With PBE, we obtain for Heusler Co2ZrSn (Fm-3m) a formation energy per atom of -0.39 eV/atom. Calculations on PbPd₂Li (No. 225) with r²SCAN yield a formation energy per atom of -0.43 eV/atom. Calculations on WIr2 (Cmcm) with LDA yield a formation energy per atom of -0.36 eV/atom. In experiments on Ta2Si (I4/mcm), the formation enthalpy is -30 kcal/mol (298 K). Calculations on Ta₂Si (No. 140) with r²SCAN yield a formation energy per atom of -0.61 eV/atom.